First-principles data

amorphous InGaZnO4 with 6.9 OH per nm², surface O atom (bonded to Ga and In; accepting an H bond from N; 1.2 Å below the adsorbate-free surface's top heavy atom) beside reacted Sn(NMe2)4 (turned into C8H25N4Sn (with H from the slab, on Ga and O)), coverage 0.86 per nm² by PBEsol ΔSCF on r2SCAN+rVV10 geometries (remark: its lab check passed, but had no case like this; one small patch, and a learned potential made the glass; the surface is metastable, as it has a lower form; other products may be lower) → core-level O 1s binding energy (from the vacuum level of the adsorbate-free surface, calibrated to one measured line) 534.73 eV, core-level O 1s binding-energy shift (relative to the substrate's own line) 0.09 eV
hydroxylated alpha-phase Al2O3 (0001) with 15.3 × 10¹⁴ bridging OH groups per cm², surface O atom (bonded to 2 Al, and to Hf of the adsorbate; level with the adsorbate-free surface's top heavy atom) beside the adsorbed product of the step O-H* + Hf(OMe)4 → O-Hf(OMe)3* + MeOH, coverage 0.73 per nm² by PBEsol ΔSCF on r2SCAN+rVV10 geometries (remark: its lab check passed, but had no case like this; the product may have lower forms) → core-level O 1s binding energy (from the vacuum level of the adsorbate-free surface, calibrated to one measured line) 533.75 eV, core-level O 1s binding-energy shift (relative to the substrate's own line) -0.60 eV
(101)-oriented α-cristobalite SiO2 with a single-silanol surface concentration of 4.9 × 10¹⁴ cm⁻², surface O atom (bonded to H and Si, and to Al of the adsorbate; level with the adsorbate-free surface's top heavy atom) beside the adsorbed product of the step O-AlMe(OiPr)* + H2O → O-Al(OH)(OiPr)* + CH4 (earlier: AlMe2(OiPr) monomer binds at O-H and loses Me as CH4), coverage 0.61 per nm² by r2SCAN ΔSCF on r2SCAN+rVV10 geometries (remark: its lab check passed, but had no case like this; the product may have lower forms) → core-level O 1s binding energy (from the vacuum level of the adsorbate-free surface, calibrated to one measured line) 540.16 eV, core-level O 1s binding-energy shift (relative to the substrate's own line) 2.19 eV, initial-state part of the O 1s shift (relative to the substrate's own line) 1.76 eV, final-state (screening) part of the O 1s shift (relative to the substrate's own line) 0.43 eV
(111) face of TiN with a full O adlayer, one-third H-capped, occupying the positions of the missing next N layer, O atom (bonded to 3 Ti of the surface) of adsorbed atomic O, coverage 1.08 per nm² by RPBE ΔSCF on r2SCAN+rVV10 geometries (remark: its lab check passed, but had no case like this; an idealized termination; a bond of the surface opens) → core-level O 1s binding energy (from the Fermi level, calibrated to one measured line) 530.56 eV
Si0.5Ge0.5(100)-(2×1) with the dangling bond of every dimer atom saturated by one H, O atom (in O2; bonded to O, and to Si of the surface) of reacted O3 (split into O (on Si) and O2 (on Ge and Si)), coverage 0.82 per nm² by r2SCAN ΔSCF on r2SCAN+rVV10 geometries (remark: one random arrangement of the alloy; other products may be lower; less sure, as electrons probably drifted into a level that the hole pulls down) → core-level O 1s binding energy (from the vacuum level of the adsorbate-free surface, calibrated to one measured line) 537.00 eV
clean m-HfO2(-111), surface O atom (bonded to 3 Hf, and to Hf of the adsorbate; 0.4 Å below the adsorbate-free surface's top heavy atom) beside intact adsorbed Hf(NMe2)4, coverage 0.76 per nm² by PBEsol ΔSCF on r2SCAN+rVV10 geometries (remark: its lab check passed, but had no case like this) → core-level O 1s binding energy (from the vacuum level of the adsorbate-free surface, calibrated to one measured line) 535.44 eV, core-level O 1s binding-energy shift (relative to the substrate's own line) -0.21 eV
bare Si(100), with buckled dimers (p(2×2)), O atom (in OH; bonded to H, and to Si of the surface; one of 2 alike) of reacted H2O2 (split into 2 × OH (on Si)), coverage 0.85 per nm² by HSE06 ΔSCF on r2SCAN+rVV10 geometries (remark: other products may be lower) → core-level O 1s binding energy (from the vacuum level of the adsorbate-free surface, calibrated to one measured line) 536.99 eV
uncovered (110) face of molybdenum, O atom (bonded to C and Si, and to Mo of the surface) of intact adsorbed SiMe3(OMe), coverage 0.89 per nm² by RPBE ΔSCF on r2SCAN+rVV10 geometries (remark: its lab check passed, but had no case like this) → core-level O 1s binding energy (from the Fermi level, calibrated to one measured line) 532.98 eV